Calculations on the reaction Ru(EtCp)2 → C14H17Ru* + H* (by C-H scission; Ru(EtCp)2 = bis(ethylcyclopentadienyl)ruthenium) on clean Cu(111) surface (0.88 nm² cell, gas at 10 Pa) with transition-state theory on r2SCAN+rVV10 (remark: this method missed its lab check on sticking probabilities; crowded by its periodic images; with estimated vibrations) yield a kB T² d ln k/dT for the reaction from the adsorbed state at 250 °C of 0.90 eV, a lg(A/s⁻¹) for the forward reaction of the adsorbed reactant, T = 250 °C of 12.4, a log10 of the first-order rate constant for reaction of the adsorbed species, in s⁻¹, at 250 °C of 3.7, a log10 kr (reverse reaction, kr in s⁻¹) at 250 °C of 4.0 and a log10 of the reactive sticking coefficient at 250 °C of -2.8.